| Formula | Space group | Method | Result |
|---|---|---|---|
| K$_{2}$CaInSb$_{2}$ | No. 72 | r2SCAN+rVV10 | reflectance (λ = 450 nm) 36 %; reflectance (λ = 550 nm) 31 %; reflectance (λ = 633 nm) 34 %; reflectance (λ = 650 nm) 33 % |
| Sc$_{3}$Mn$_{3}$Al$_{7}$Si$_{5}$ | No. 194 | DFT (r2SCAN) | abs. cross section per particle volume (small sphere in water, 400–700 nm) 11 μm²/μm³; abs. cross section per particle volume (small sphere in water, 700–1350 nm) 3.6 μm²/μm³ |
| ZrPd6Au5 | Cmmm | DFT (r2SCAN) | zirconium 4d density of states at the Fermi energy per eV per zirconium atom 0.49; palladium 4d density of states at the Fermi energy per eV per palladium atom 0.23; gold 5d density of states at the Fermi energy per eV per gold atom 0.11 |
| RbPbCrCl6 | P312 | r2SCAN+U+rVV10 | avg. Bader vol. (Rb) 28.6 Å³; avg. Bader vol. (Pb) 24.8 Å³; avg. Bader vol. (Cr) 9.2 Å³; avg. Bader vol. (Cl) 33.2 Å³ |
| SrSn$_{2}$Se$_{4}$ | No. 62 | r2SCAN+rVV10 shifted to the HSE06 gap | static refractive index n(0) 2.66; electronic dielectric constant 7.07; refractive index at 589 nm 3.08; optical birefringence (λ → ∞) 0.130; Δn(589 nm) 0.408; direct optical absorption onset E$_{onset}$ at 1 μm⁻¹ 1.74 eV |
| BaRhSn$_{5}$ | No. 123 | DFT (r2SCAN) | real permittivity ε′ at 633 nm -4.5; optical dielectric constant (imaginary part, 633 nm) 27 |
| Ca2Au3Ga2 | Cmcm | DFT (r2SCAN) | gold 5d occupation number per atom 9.7; occupied Au 5d band center relative to the Fermi level -5.06 eV; gallium 4s occupation number per atom 1.4; occupied Ga 4s band center relative to the Fermi level -6.41 eV; gallium 4p occupation number per atom 2.5; occupied Ga 4p band center relative to the Fermi level -3.31 eV |
| La$_{2}$Ga$_{3}$Al$_{3}$ | No. 6 | DFT (r2SCAN) | reflectance (λ = 450 nm) 60 %; reflectance (λ = 550 nm) 62 %; reflectance (λ = 633 nm) 66 %; reflectance (λ = 650 nm) 66 % |